Computed values

crystal	case	method	remark	BE(Ga 2p3/2) relative to E_vac of the surface prior to adsorption (single-line experimental calibration) [eV]
bare β-Ga2O3(010)	surface Ga atom (bonded to 5 O, and to O of the adsorbate; 1.6 Å below the adsorbate-free surface's top heavy atom) beside intact adsorbed acetic acid, coverage 0.73 per nm²	PBEsol ΔSCF on r2SCAN+rVV10 geometries	its lab check passed, but had no case like this; the surface is metastable, as it has a lower form; its calibration, in a metal, may not carry over; at best metastable, as a reacted form is lower; a bond of the surface opens	1122.93
bare, unpassivated (110) GaAs	surface Ga atom (bonded to 3 As, and to C of the adsorbate; 0.5 Å below the adsorbate-free surface's top heavy atom) beside intact adsorbed CO, adsorbed at a surface density of 0.74 × 10¹⁴ per cm²	HSE06 ΔSCF on r2SCAN+rVV10 geometries	its lab check passed, but had no case like this; its calibration, in a metal, may not carry over	1122.15
bare amorphous Al2O3	Ga atom (bonded to 2 C, and to O of the surface) of intact adsorbed GaMe3, coverage 0.90 per nm²	r2SCAN ΔSCF on r2SCAN+rVV10 geometries	its lab check passed, but had no case like this; one small patch, and a learned potential made the glass; partly dissociated, with a bond stretched by over 18%; its calibration, in a metal, may not carry over; at best metastable, as a reacted form is lower	1123.28
bare, unpassivated (10-10) GaN	surface Ga atom (bonded to 3 N, and to F of the adsorbate; 0.2 Å above the adsorbate-free surface's top heavy atom; one of 3 alike) beside reacted NF3 (split into N2 (with N from the slab, on Ga) and 3 × F (on Ga)), adsorbed at a surface density of 1.01 × 10¹⁴ per cm²	PBEsol ΔSCF on r2SCAN+rVV10 geometries	its lab check passed, but had no case like this; its calibration, in a metal, may not carry over; other products may be lower	1122.26
amorphous InGaZnO4 surface at a coverage of 6.9 OH per nm²	surface Ga atom (bonded to 3 O, and to O of the adsorbate; 0.9 Å below the adsorbate-free surface's top heavy atom) beside the adsorbed product of the step O-H* + O-AlMe(OiPr)* → (O)2Al(OiPr)* + CH4 (earlier: AlMe2(OiPr) monomer binds at O-H and loses Me as CH4), adsorbed at a surface density of 0.86 × 10¹⁴ per cm²	HSE06 ΔSCF on r2SCAN+rVV10 geometries	its lab check passed, but had no case like this; one small patch, and a learned potential made the glass; the surface is metastable, as it has a lower form; its calibration, in a metal, may not carry over; the product may have lower forms	1122.88
bare, unpassivated (110) In0.5Ga0.5As	surface Ga atom (bonded to 3 As, and to Cl of the adsorbate; 0.4 Å below the adsorbate-free surface's top heavy atom) beside reacted SiCl4 (split into Cl3Si (on As) and Cl (on Ga)), adsorbed at a surface density of 0.69 × 10¹⁴ per cm²	PBEsol ΔSCF on r2SCAN+rVV10 geometries	its lab check passed, but had no case like this; the alloy is an ordered stand-in; its calibration, in a metal, may not carry over; other products may be lower	1121.75
clean 4H-SiC(11-20) surface	Ga atom (in C2H6Ga; bonded to 2 C, and to C of the surface) of reacted GaMe3 (split into C2H6Ga (on C) and CH3 (on Si)), adsorbed at a surface density of 0.93 × 10¹⁴ per cm²	PBEsol ΔSCF on r2SCAN+rVV10 geometries	its lab check passed, but had no case like this; its calibration, in a metal, may not carry over; other products may be lower	1122.49